Calculated properties

Ge₃Si in R3m, no. 160, indium-on-germanium substitution (InGe) (site 1 of 6), substitution level 1/24 / r²SCAN / substitution energy: 0.8 eV
AuInSn in Cm, Zn substituting for In (site 2 of 4), 1 in 12 / TM (remark: doubtful: it includes the strain energy of another functional's geometry) / substitution energy: 0.4 eV
NbO₈ScSi₂ in I4̄, no. 82, bismuth-on-silicon substitution (BiSi) (site 2 of 2), substitution level 1/4 / HSE06 (remark: doubtful: it includes the strain energy of another functional's geometry) / substitution energy: 7.3 eV
B20 nickel monosilicide, indium-on-silicon substitution (InSi), substitution level 1/16 / LDA (remark: doubtful: it includes the strain energy of another functional's geometry) / substitution energy: 0.8 eV
Co₂CrGa Heusler alloy, germanium-on-gallium substitution (GeGa), substitution level 1/8 / BEEF-vdW / substitution energy: -0.1 eV
ZrO2 in P42/nmc, Ru substituting for Zr, 1 in 16 / PET-OMat-S (machine-learned potential) / substitution energy: 8.7 eV
lead metastannate (PbSnO₃) in R3̄, no. 148, aluminum-on-tin substitution (AlSn), substitution level 1/8 / r2SCAN+rVV10 / substitution energy: -1.4 eV
Sb₂TiV₅ in P4̄m2, no. 115, bismuth-on-antimony substitution (Bi_Sb), substitution level 1/8 / optB88-vdW (remark: doubtful: it includes the strain energy of another functional's geometry) / substitution energy: 1.3 eV
ordered inverse spinel dizinc titanate, selenium-on-oxygen substitution (SeO) (next to 1 Ti and 3 Zn), substitution level 1/16 / PBEsol / substitution energy: 3.6 eV
SnTa₃ in Pm3̄n, no. 223, beryllium-on-tin substitution (BeSn), substitution level 1/8 / SCAN+rVV10 / substitution energy: 1.3 eV
Zr2Ti3Si4 in P21/c, In substituting for Si (next to 1 Si, 5 Ti and 3 Zr), 1 in 16 / PBEsol / substitution energy: 2.5 eV
α′-aluminum trihydride, zinc-on-aluminum substitution (ZnAl) (site 1 of 2), substitution level 1/18 / MACE-MPA-0+D3(BJ) (machine-learned potential) / substitution energy: 1.4 eV
Fe₂Ge₂Y in I4/mmm, no. 139, cobalt-on-iron substitution (CoFe), substitution level 1/10 / SevenNet-l3i5 (machine-learned potential) / substitution energy: -0.5 eV
α-aluminum(III) oxide, copper-on-aluminum substitution (CuAl), substitution level 1/16 / PBEsol / substitution energy: 7.2 eV
Br₅Cs₂STa in I4mm, no. 107, chlorine-on-bromine substitution (ClBr) (site 2 of 2), substitution level 1/20 / r²SCAN / substitution energy: -0.4 eV
Ti4N3 in Cmmm, W substituting for Ti (5-fold site), 1 in 16 / PET-OMAD-S (machine-learned potential) / substitution energy: 2.9 eV
CuHf₂LaN₄ in Cmcm, no. 63, strontium-on-lanthanum substitution (SrLa), substitution level 1/6 / PBEsol / substitution energy: 1.7 eV
chalcopyrite cadmium silicon diphosphide, manganese-on-cadmium substitution (MnCd), substitution level 1/10 / HSE06 / substitution energy: -0.5 eV
4Hb-tantalum disulphide, rhodium-on-tantalum substitution (RhTa) (site 1 of 2), substitution level 1/12 / LDA (remark: doubtful: it includes the strain energy of another functional's geometry) / substitution energy: 1.9 eV
B₂CrTa₂ in P4/mbm, no. 127, titanium-on-chromium substitution (TiCr), substitution level 1/6 / r²SCAN / substitution energy: 0.0 eV
silicon(IV) oxide (SiO₂) in I4̄2d, no. 122, magnesium-on-silicon substitution (MgSi), substitution level 1/16 / rMS-RPBEl (remark: doubtful: it includes the strain energy of another functional's geometry) / substitution energy: 6.5 eV
SbScTe₄Tl₂ in P2/m, no. 10, mercury-on-thallium substitution (HgTl) (site 1 of 2), substitution level 1/8 / r²SCAN / substitution energy: 0.9 eV
zinc-blende aluminium arsenide in F4̄3m, no. 216, lithium-on-aluminum substitution (LiAl), substitution level 1/16 / PBEsol / substitution energy: 2.0 eV
tungsten digermanide (WGe₂) in I4/mmm, no. 139, arsenic-on-germanium substitution (AsGe), substitution level 1/18 / HSE06 / substitution energy: 0.3 eV